First-principles data

Within r²SCAN+rVV10, PdMnTe4 in P2/m, no. 10 is found to have a geometric thickness of one layer (without vdW radii) of 3.06 angstrom, a d_interlayer (bulk) of 5.51 angstrom and a minimum interatomic separation between neighbouring layers of 3.45 angstrom.
Within r2SCAN, the (100) surface of Heusler Ni2MnSb in Fm-3m (ending in 2 Ni over MnSb and, on the other side, ending in MnSb over 2 Ni) is found to have an avg. surface energy γs of 1.41 J m-2 and a mean tensile surface stress τ (in-plane average) of 1.7 N/m.
A gallium-site vacancy in gallium iodate in P6_3, no. 173 was studied in r²SCAN with HSE06 band edges (remark: further charges may be stable), where its no. of unpaired e⁻ (charge +1) equals 2, its no. of unpaired e⁻ (charge 0) equals 1 and its no. of unpaired e⁻ (charge -3) equals 0.00.
A complex of a silicon interstitial and a substitutional gold impurity in silicon was studied in r2SCAN (remark: Au_Si–Si_i(+1) has rearranged away from the named sites), where its (-/+) level relative to the valence band maximum equals 0.69 eV.
Within HSE06, Al2Cu2Se3S (110) in C2, no. 5 (top layer Cu, then Se, from the bulk band edges) is found to have an EA of 3.39 eV.
Cu3AsS4 (111) in P-43m, no. 215 (top layer 4 S, then Cu3As and, on the other side, top layer Cu3As, then 4 S) was studied in r2SCAN, where its avg. surface energy γs equals 0.34 J m-2 and its mean tensile surface stress τ (in-plane average) equals 0.6 N/m.
Within r²SCAN with HSE06 band edges, an oxygen-site vacancy in Cd7MgO8 in P3m1, no. 156 (Wyckoff site 1b, x = 1/3, y = 2/3, z = 0.89) (remark: further charges may be stable; Its formation energy is below zero at every Fermi level, so either the crystal takes up this defect in bulk, or a competing phase that would limit it isn't listed) is found to have a zero-phonon transition energy for hole capture by the q = 0 defect of 0.93 eV, a relaxation energy for hole capture in charge state 0 of 0.37 eV, an avg. phonon energy (h⁺ capture at q = 0) of 28 meV, a lower bound on the Huang–Rhys factor S for hole capture in charge state 0 of 13.5, a classical hole capture barrier (q = 0) of 0.21 eV and a peak emission energy Eem for hole capture at charge 0 (if radiative) of 0.56 eV.
Within r2SCAN, the (010) surface of Nd2AuP2O in C2/m (ending in Nd2AuP2O over Nd2AuP2O) is found to have a surface energy per unit area of 1.17 J m-2.
NiBi2O6 (100) in P4_2/mnm, no. 136 (top layer 3 O, then Bi2Ni) was studied in r2SCAN, where its E_vac − EF equals 6.76 eV.
Zinc on the selenium site in ZnMgSe2 in I-42d, no. 122 was studied in r²SCAN+rVV10 with HSE06 band edges (remark: further charges may be stable), where its zero-phonon transition energy for hole capture by the q = +1 defect equals 1.55 eV, its relaxation energy for hole capture in charge state +1 equals 0.81 eV, its peak emission energy Eem for hole capture at charge +1 (if radiative) equals 0.74 eV and its emission linewidth at 300 K for hole capture by the +1 charge state equals 0.49 eV.
Within r2SCAN, a random alloy of Zr0.625Ce0.375O2 in P42/nmc is found to have an average volume per atom of 12.1 Å^3/atom.
Within r2SCAN, potassium hexafluoroniobate (001) in P4_2/mcm, no. 132 (top layer half a layer of K, then 2 F) is found to have a surface energy per unit area of 0.21 J m-2.
The (101) surface of Ag2HgSiS4 in I-42m (ending in half a plane of Hg over S, from the bulk band edges) was studied in r2SCAN, where its EA equals 4.71 eV.
MnCoO3 (10-14) in R-3, no. 148 (top layer O, then 2 O) was studied in r²SCAN+U, where its outward relaxation of surface O atoms relative to the slab center equals -0.06 angstrom.
Within r2SCAN, the (001) surface of lautite (CuAsS) in Pnma (ending in S over As) is found to have an outward relaxation of surface S atoms relative to the slab center of -0.18 angstrom.
Within r2SCAN, the random-alloy phase of Cu1.25Ag0.75CdGeS4 in Pmn2_1, no. 31 is found to have an E_mix of 8.1 meV per atom, a mixing enthalpy interaction parameter of 0.138 eV per shared site, a theoretical density of 4.70 g/cm³ and a V/V_Vegard − 1 of -0.2 %.